## Tl₂RhF₆ in Fm3̄m, #225
PBEsol+DMFT results
largest paramagnetic-state d-shell local moment at long times: 0.038 Bohr magnetons
max. instantaneous d moment: 0.940 Bohr magnetons
m*/m_band: 1.009